DFT (r2SCAN) run on Sn2Ge2HfSi3O16 [Pmm2] (remark: doubtful: the cell and its end members may not have kept one structure) finished: ΔE_mix vs. Imm2 SnGeSi2O8 and Imm2 SnGeHf2O8 = 42.78 meV/atom